First-principles data

According to r2SCAN and r2SCAN+rVV10, AsPS3 (space group Ima2) (remark: signs depend on the cell's orientation) has an ions' part of the Pockels coefficient (r33) of 0.81 pm/V, an ions' part of the Pockels coefficient (r42) of -2.12 pm/V, an ions' part of the Pockels coefficient (r51) of -0.46 pm/V, an ions' part of the Pockels coefficient (r23) of 0.36 pm/V and an ions' part of the Pockels coefficient (r13) of 0.19 pm/V. According to r2SCAN meta-GGA, ordered Hf0.5Zr0.5O2 (space group #109) (remark: signs depend on the cell's orientation) has an ions' part of the Pockels coefficient (r13) of -0.03 pm/V, an ions' part of the Pockels coefficient (r51) of 0.00 pm/V and an ions' part of the Pockels coefficient (r33) of 0.01 pm/V. According to r2SCAN and r2SCAN+rVV10, AgAlSnTe4 (space group #82) (remark: signs depend on the cell's orientation) has an ions' part of the Pockels coefficient (r41) of -2.37 pm/V, an ions' part of the Pockels coefficient (r63) of -1.20 pm/V, an ions' part of the Pockels coefficient (r51) of 1.50 pm/V and an ions' part of the Pockels coefficient (r13) of 0.41 pm/V. According to r2SCAN and r2SCAN+rVV10, Cu2WSe4 (space group P-42m) (remark: signs depend on the cell's orientation) has an ions' part of the Pockels coefficient (r41) of 0.00 pm/V and an ions' part of the Pockels coefficient (r63) of 0.36 pm/V.